DFT results

At the DFT-HSE06 level, PuY2CeO8 (space group Pmmm) shows a calculated energy band gap of 1.62 eV.
At the DFT-r2SCAN level, ZrTi2Mn9 (space group C2/m) shows a N_4d(E_F) of Zr in states/(eV·Zr atom) of 0.59, a N_3d(E_F) of Ti in states/(eV·Ti atom) of 0.76 and a N_3d(E_F) of Mn in states/(eV·Mn atom) of 0.45.
According to r²SCAN+rVV10, In2BaTe4 (space group Cccm) has a conduction-band effective mass of 0.29 m_0.
At the r²SCAN+U level, VGdO3 (space group Pnma) shows a stiffness coefficient c44 of 86.7 GPa, a stiffness coefficient c55 of 98.7 GPa and a stiffness coefficient c66 of 105 GPa.
At the DFT-r2SCAN level, ZnRh2Zr2 (space group Immm) shows an average Bader volume per Zr atom of 14.6 Å3, an average Bader volume per Rh atom of 21.9 Å3 and an average Bader volume per Zn atom of 14.9 Å3.
At the r²SCAN+rVV10 level, Pu3CeNa3S8 (space group R-3m) shows an average net Bader charge per Na atom of 0.86 e, an average net Bader charge per Ce atom of 1.93 e, an average net Bader charge per Pu atom of 1.83 e and an average net Bader charge per S atom of -1.25 e.
At the DFT-r2SCAN level, PaCaRa2O6 (space group C2/m) shows a NN Pa–O separation of 2.15 Å, a NN Ca–O separation of 2.32 Å and a NN Ra–O separation of 2.83 Å.
According to DFT-r2SCAN, CuRh (space group R-3m) has a real part of the dielectric function at 633 nm of -16 and an imaginary part of the dielectric function at 633 nm of 17.
According to r²SCAN+U+rVV10, MgNiCo5O12 (space group P1) has a stiffness coefficient c24 of -0.3 GPa, a stiffness coefficient c25 of 4.4 GPa, a stiffness coefficient c26 of 1.5 GPa, a stiffness coefficient c34 of -0.1 GPa, a stiffness coefficient c35 of -0.1 GPa and a stiffness coefficient c36 of 0.3 GPa.
According to DFT-r2SCAN, Pt3Pd2Ti3 (space group Immm) has a NN Ti–Pd separation of 2.61 Å and a NN Ti–Pt separation of 2.63 Å.
At the DFT-r2SCAN level, U3PdNa4N8 (space group C2/m) shows a hole mass along the a-axis of 1.7 m_0, a b-axis hole effective mass of 2.7 m_0 and an effective mass of holes along c* of 18 m_0.
According to DFT-r2SCAN, PdRhLa3 (space group P21/c) has a ρλ along the worst axis of 39.9 ×10⁻¹⁶ Ω m².
At the DFT-r2SCAN level, PbNiY (space group Pnma) (remark: metallic, and in good metals electrons carry most of the heat) shows a bulk/shear modulus ratio of 2.30, a v_l of 3.93 km/s, a transverse acoustic velocity of 2.06 km/s, an average sound velocity of 2.31 km/s, a Debye temperature of 249 K and a theoretical minimum κ_L of 0.59 W/mK.
According to r²SCAN+rVV10, In2BiLaTe4 (space group P2/m) has a stiffness coefficient c11 of 58.4 GPa, a stiffness coefficient c12 of 14.8 GPa, a stiffness coefficient c13 of 25.6 GPa, a stiffness coefficient c22 of 57.8 GPa, a stiffness coefficient c23 of 23.2 GPa and a stiffness coefficient c33 of 40.3 GPa.
At the DFT-r2SCAN level, Ga3Pd2Zr2 (space group C2/m) shows a ρλ along the worst axis of 32.2 ×10⁻¹⁶ Ω m².
According to r²SCAN+rVV10, SnSc2Rb2S6 (space group C2/m) has a heat of formation of -1.63 eV per atom.
According to r²SCAN+U shifted to the HSE06 gap, NH4VP2O7 (space group P21/c) has an optical absorption edge at 1 μm⁻¹ (direct transitions only) of 3.28 eV, a calculated absorption onset relative to the band gap of 0.08 eV, an optical absorption edge at 10 μm⁻¹ (direct transitions only) of 5.30 eV, a linear absorption coefficient (direct transitions, 589 nm) of 0.00 per μm and an ideal PCE at 0.5 μm absorber thickness (direct transitions only) of 2.0 %.
According to r²SCAN+rVV10 shifted to the HSE06 gap, HTeO3 (space group Pna21) has a refractive index at 589 nm for light polarized along a of 1.98, a RI at 589 nm (along b) of 2.09 and a c-axis refractive index at 589 nm of 1.99.
At the DFT-r2SCAN level, Y6Ni2Zn (space group Immm) shows an average volume per atom of 24.7 Å³ per atom.
At the DFT-r2SCAN level, GaHf4Si3 (space group Pmm2) shows a Si–Si nearest-neighbor distance of 2.43 Å, a NN Ga–Si separation of 2.45 Å and a NN Hf–Si separation of 2.69 Å.
According to r²SCAN+rVV10, AgBiAuSe3 (space group P21/m) has an interband ε_2 at 0.5 eV of 15, an interband ε_2 at 0.75 eV of 10, an interband ε_2 at 1 eV of 10, an interband ε_2 at 1.25 eV of 9.9, an interband ε_2 at 1.5 eV of 8.3 and an interband ε_2 at 2 eV of 9.1.
At the r²SCAN+rVV10 level, LaY2Te4 (space group Cmcm) shows an average net Bader charge per La atom of 1.68 e, an average net Bader charge per Y atom of 1.78 e and an average net Bader charge per Te atom of -1.31 e.
At the DFT-r2SCAN level, IrInMg2O6 (space group R3) shows an In 5s PDOS per atom integrated over occupied states of 0.6, a centroid of the occupied In 5s PDOS (E_VBM = 0) of -6.19 eV, an In 5p PDOS per atom integrated over occupied states of 0.7, a centroid of the occupied In 5p PDOS (E_VBM = 0) of -4.81 eV, an Ir 5d PDOS per atom integrated over occupied states of 6.3 and a centroid of the occupied Ir 5d PDOS (E_VBM = 0) of -4.32 eV.
At the r²SCAN shifted to the HSE06 gap level, V2NaSbO8 (space group C2/m) shows a refractive index for 589 nm light polarised at an angle of 18° to the a-axis of 1.91, a RI at 589 nm (along b) of 1.92 and a refractive index at 589 nm at 18° to the c axis of 2.03.